LiCrSe$_2$ (R$\bar{3}$m, rhombohedral) was studied in PBEsol+U, where its max. atomic spin moment m$_s$ equals 3.277 Bohr magnetons.
TiTaGe (P31m, trigonal) was studied in r2SCAN, where its density of states within about 0.4 eV of the Fermi energy equals 0.743 states/eV per atom.
Within PBEsol, Cs$_2$SnHg$_2$Te$_4$ (C2/m, monoclinic) is found to have a formation enthalpy of -0.54 eV atom⁻¹.
Pt$_{Ta}$ in cubic potassium tantalate (1 of 7 replaced) was studied in HSE06, where its computed largest energy gap near the Fermi level equals 2.897 eV, its computed highest occupied to lowest unoccupied eigenvalue gap equals 0.566 eV, its net μ$_{spin}$ per cell equals 1 Bohr magnetons and its max. atomic spin moment m$_s$ equals 0.414 Bohr magnetons. As measured, undoped KTaO3 (Pm-3m) has a band gap of 3.4 eV.
A (10$\bar{1}$0) slab of Mg$_3$Y$_3$PtSi$_2$ (P$\bar{6}$2m, hexagonal) (6.2 Å thick layer) was studied in PBEsol, where its surface energy γ equals 1.43 J/m².
Within HSE06, Rh$_2$Pd$_7$ (P$\bar{3}$1m, trigonal) is found to have a computed VBM–CBM gap of 0.00 eV.
Within HSE06, Ru$_4$Sb$_3$AsS$_4$ (P1, triclinic) is found to have a formation enthalpy of -0.62 eV atom⁻¹.
Within LDA, Ga substituting for Sn in Ba2Zn2GeSn (P-6m2) (1 in 4) (remark: doubtful: the average over energy may be far from the value at the Fermi level itself, and can even change the other way) is found to have a density of states within about 0.4 eV of the Fermi energy of 0.452 states/eV per atom.
A freestanding sheet of scandium bromide was studied in r2SCAN, where its VBM depth below vacuum equals 7.66 eV.
Within PBEsol, Al$_4$ZrSiO$_{10}$ (Amm2, orthorhombic) is found to have a formation enthalpy of -3.02 eV atom⁻¹.
Within HISS, Sb$_{Nb}$ in a sheet of HfNb$_2$Se$_6$ (1 of 6 replaced) is found to have a density of states within about 0.4 eV of the Fermi energy of 0.254 states/eV per atom.
Mn$_{Nb}$ (8-fold site) in γ-pentaniobium trisilicide (1 of 20 replaced) was studied in PBEsol, where its density of states within about 0.4 eV of the Fermi energy equals 0.742 states/eV per atom, its spin polarisation of the electronic states near the Fermi level equals 2.19 %, its net μ$_{spin}$ per cell equals 0.935 Bohr magnetons and its max. atomic spin moment m$_s$ equals 0.957 Bohr magnetons.
Within r2SCAN+rVV10, Al$_{Fe}$ in BaLa$_2$FeS$_5$ (I4/mcm, tetragonal) (1 of 4 replaced) (remark: doubtful: it includes the strain energy of another functional's geometry) is found to have a substitution energy E$_{sub}$ of -1.55 eV.
W$_2$Mo$_3$S$_6$Se$_4$ (Cm, monoclinic) was studied in rVV10, where its reciprocal of the direction-averaged inverse hole effective mass equals 0.818 m₀, its G$_{VRH}$ equals 33.72 GPa, its Young's modulus E in the Hill approximation equals 83.72 GPa and its ν$_H$ equals 0.241.
Within PBEsol, a neutral S-on-Pd antisite in PdGeS (Pca21) (24-atom cell, from the pure elements) is found to have a ΔE$_f$ of 1.34 eV.
A neutral Rh vacancy (site 2 of 2) in BaRh2Si9 (P-1) (48-atom cell, from the pure elements) was studied in HSE06 (remark: doubtful: it includes the strain energy of another functional's geometry), where its ΔE$_f$ equals 5.40 eV.